an O vacancy near the interface of monoclinic HfO2(001) on amorphous SiO2, 0.7 Å into the monoclinic HfO2 from interface 1, at a site bonded to 2 Hf; HSE06 (remark: one site in one model; shallow levels aren't counted); stable charge with the Fermi level at the VBM of monoclinic HfO2 2 e; stable charge with the Fermi level at the CBM of monoclinic HfO2 0.00 e